{"compound": "Co32Ge8Si24H", "space_group": "Cm", "system": "no spin", "method": "r²SCAN", "heat of formation [eV/atom]": -0.28}